DFT results

With DFT (r2SCAN), we obtain for GaIr4Fe3 (P4/mmm, tetragonal) a cell volume per atom of 14 A^3/atom.

Calculations on AlSc2N3 (I4/mmm, tetragonal) (+0.75% uniaxial strain parallel to [001]) with DFT (PBEsol) yield a lowest zone-center optical phonon frequency (negative if imaginary) of 143.6 1/cm.

With DFT (PBEsol), we obtain for Mg3ZnIn2 (P4/mmm) (remark: without LO-TO splitting) a highest phonon wavenumber at q = 0 (without LO–TO splitting) of 207 1/cm.

With hybrid DFT (HSE06), we obtain for NiAl2 (Fm-3m) a frequency of the highest optical mode at Γ in the computed cell of 331.6 1/cm.

With hybrid DFT (HSE06), we obtain for MoW5 (P-3m1, trigonal) a formation enthalpy of 0.0 eV/atom.

Calculations on InMoHf2 (P4/mmm, tetragonal) with hybrid DFT (HSE06) yield a cell volume per atom of 20 A^3/atom.

With GAM, we obtain for CdHgBeTe3 (Imm2, orthorhombic) a m_e* of 0.05 m₀.

Calculations on AuSr2LiO4 (P4/mmm, tetragonal) with DFT (PBEsol) yield a C33 of 163.8 GPa, a C44 of 38.85 GPa, a Poisson's ratio ν_H in the Hill approximation of 0.277, a polycrystalline longitudinal sound velocity of 4.959 km/s, a transverse acoustic velocity v_T in polycrystalline form of 2.753 km/s and a Debye temperature Θ_D from the average sound velocity of 381.2 K.